Calculated properties

the reaction SiBr2CH3* → CH3* + SiBr2* on Mo/Si-terminated tetragonal MoSi2(110)
functional: rev-vdW-DF2
remark: not checked against measurements
reaction energy with each species adsorbed separately: 0.51 eV

bare GaSb(110), etch step (*Br)(*Sb)GaBr2 → the surface without it + GaBr3(g) (GaBr3 leaving; once the site has reacted with 3 Br2), 1.58 nm² cell
functional: r2SCAN+rVV10
remark: not checked against measurements; other bonds change too
ΔE<sub>rxn</sub> (to separated products): 0.66 eV

MgF<sub>2</sub> (110) surface, ligand transfer F* + In(CH3)3 → CH3* + InF(CH3)2, which hands CH3 to a top Mg atom (originally bonded to 5 F), surface unit cell of 1.58 nm²
functional: rev-vdW-DF2//r2SCAN+rVV10
remark: not checked against measurements; the ligand ends on another atom
ΔE<sub>rxn</sub> (separated reactants → separated products): 1.63 eV

dissociation of adsorbed CH<sub>3</sub>CH<sub>2</sub>OH into adsorbed CH<sub>2</sub>CH<sub>2</sub>OH and H on CO-precovered Ru(0001) (9.8 CO per nm²), 1.02 nm² surface supercell
functional: RPBE//rev-vdW-DF2
remark: not checked against measurements
reaction energy with each species adsorbed separately: 0.76 eV

GeSe<sub>2</sub> glass, reaction Ge-Se + H2S → Ge-SH + H-Se of one molecule with one Ge-Se bond, mean of representative bonds, n = 3
functional: rev-vdW-DF2 on r2SCAN+rVV10 geometries
remark: the same calculation in r2SCAN+rVV10 missed its lab check on reaction energies; a learned potential made the glass; at some sites it includes a lasting rearrangement of the glass
energy of reaction from the separated gas molecule and glass, negative when energetically favored: 0.43 eV

LaF<sub>3</sub> (0001) surface, ligand transfer F* + Al(CH3)3 → CH3* + AlF(CH3)2, which hands CH3 to a top La atom (originally bonded to 9 F; already with 2 CH3 in place of as many F), surface unit cell of 1.33 nm²
functional: rev-vdW-DF2//r2SCAN+rVV10
remark: not checked against measurements; the ligand ends on another atom
ΔE<sub>rxn</sub> (separated reactants → separated products): 0.83 eV
product desorption energy: 0.89 eV

reaction Si3H8* → SiH3SiH2SiH2* + H* on Si-terminated CoSi2(111) precovered with 2.7 Me-amd per nm², 1.49 nm² cell, Me-amd: N,N'-dimethylacetamidinate
functional: RPBE//rev-vdW-DF2
remark: not checked against measurements; the layer rearranges into a lower form than its reference; the layer has a lower arrangement that the search missed
reaction energy with each species adsorbed separately: -0.35 eV

elementary step CH<sub>3</sub>N(CH<sub>3</sub>)NH* → N(CH<sub>3</sub>)<sub>2</sub>* + NH* on HfN(100) with mixed Hf/N termination
functional: rev-vdW-DF2
remark: not checked against measurements
reaction energy with each species adsorbed separately: -1.00 eV

(110) surface of silicon with one H atop every top-layer Si atom, etch step (*Si)(*SiH)Si(OH)2 + OH(g) → (*SiH)Si(OH)3 + *Si• (OH• breaking the Si-Si back bond; once the site has reacted with 1 H2O), surface unit cell of 1.25 nm²
functional: rev-vdW-DF2//r2SCAN+rVV10
remark: not checked against measurements
reaction energy relative to the separated reactants: -3.57 eV

CH<sub>2</sub>CCHC(ads) → CHCCHC(ads) + H(ads) on HfSi(210) (Si termination, b < c < a setting)
functional: rev-vdW-DF2
remark: not checked against measurements
reaction energy with each species adsorbed separately: 0.62 eV

reaction ZrHCpCl2* → ZrCpCl2* + H* on Al-terminated D023-ZrAl3(110)
functional: RPBE//rev-vdW-DF2
remark: this method puts whole depositions too far uphill
reaction energy with each species adsorbed separately: 0.13 eV

amorphous Si<sub>2</sub>N<sub>2</sub>O with 1.7 × 10¹⁴ NH<sub>2</sub>/cm², 3.4 × 10¹⁴ OH/cm² and 3.4 × 10¹⁴ NH/cm², etch step (*N)(*O)2Si(NH2) + HCl(g) → (*O)2SiCl(NH2) + *NH (HCl breaking the Si-N back bond), cleavage of the 1.72 Å bond of the Si initially coordinated by O at 1.63 and 1.64 Å and N at 1.71 and 1.72 Å, cell area 1.18 nm²
functional: rev-vdW-DF2//r2SCAN+rVV10
remark: not checked against measurements; one patch of a glass that a learned potential made; one site of one small amorphous model; the surface is metastable, as it has a lower form
ΔE<sub>r</sub> for the best of the sites examined (separated reactants to product): 0.02 eV